VSe2 in P-3m1, pressure: 3 GPa by r2SCAN+D3(BJ) → density of states within about 0.2 eV of the Fermi energy 0.746 states/eV per atom, mean Fermi velocity ⟨vF⟩ 3.199 10⁵ m/s
ordered GaP0.2Sb0.8 in R3m by SCAN (remark: doubtful) → density of states within about 0.2 eV of the Fermi energy 0.034 states/eV per atom
Li2CuO2 in C2/c, -1% uniaxial strain along [100] by WC → density of states within about 0.2 eV of the Fermi energy 0.596 states/eV per atom
Mo2CB in R-3m by DFT-LDA → density of states within about 0.2 eV of the Fermi energy 0.350 states/eV per atom, mean Fermi velocity ⟨vF⟩ 4.212 10⁵ m/s
BaPbH4 in P-6m2 by DFT-LDA → density of states within about 0.2 eV of the Fermi energy 0.051 states/eV per atom
GeScSbTe4 in R3m, +1.6% biaxial strain in (0001), no Poisson relaxation by DFT-LDA (remark: doubtful) → density of states within about 0.2 eV of the Fermi energy 0.071 states/eV per atom
PbSi3CGe3 in Pmm2 by r2SCAN meta-GGA (remark: doubtful) → density of states within about 0.2 eV of the Fermi energy 0.009 states/eV per atom
AlBAs2 in P-6m2 by PBEsol+D3 (remark: doubtful) → density of states within about 0.2 eV of the Fermi energy 0.053 states/eV per atom
TaNb2C3 in P-3m1 by GGA-PBEsol → density of states within about 0.2 eV of the Fermi energy 0.343 states/eV per atom
Ge3Si2C in P3m1, +2% biaxial strain in (11-20), no Poisson relaxation by RPBE → density of states within about 0.2 eV of the Fermi energy 0.073 states/eV per atom
SiPb in P63mc, at the lattice parameters of SiIn by r2SCAN meta-GGA → density of states within about 0.2 eV of the Fermi energy 0.234 states/eV per atom, mean Fermi velocity ⟨vF⟩ 4.952 10⁵ m/s
Ti3Ru2Al3 in Pmm2, uniaxial strain ∥ [100]: +1.6% by GGA-PBEsol → density of states within about 0.2 eV of the Fermi energy 0.880 states/eV per atom, spin polarization near EF -3.84 %